Computed values

HSE06 hybrid DFT gives cubic Gd3SnO (Pm-3m) a calculated band-gap energy of 0.0 eV.
DFT (PBEsol) predicts that cubic ordered HgS0.25Te0.75 (P-43m) has a shear modulus (VRH average) of 11.42 GPa, a VRH Young's modulus of 31.59 GPa, a C11 of 55.64 GPa, a C12 of 39.99 GPa, a C44 of 14.71 GPa and a Hill-averaged Poisson ratio of 0.384.